optB88-vdW gives a tin-on-antimony substitution (Sn_Sb) in Ga2 Sb1 Zr5 in No. 69 (1 in 4) a density of states within about 0.4 eV of the Fermi energy of 1.178 states/eV per atom.
HSE06 predicts that a neutral C vacancy (next to 3 Cr and 3 Ta) in TaCr3Al2C2 in P3m1 (32-atom cell) has a density of states within about 0.4 eV of the Fermi energy of 0.334 states/eV per atom.
HSE06 predicts that In1 O4 W1 in No. 47 has a density of states within about 0.4 eV of the Fermi energy of 0.179 states/eV per atom.
rMS-RPBEl predicts that Al4 Ca3 Pd4 in No. 121 has a density of states within about 0.4 eV of the Fermi energy of 0.469 states/eV per atom.